Formula & Symmetry & Theory & Formation energy relative to the convex hull [meV atom⁻¹] & Energy of cohesion [eV atom⁻¹] & Volumetric mass density [g cm⁻³] \\
\hline
monoclinic rubidium silver fluoride Rb$_2$AgF$_6$ & #12 & DFT (r2SCAN) & 0.0 & 3.09 & 4.40 \\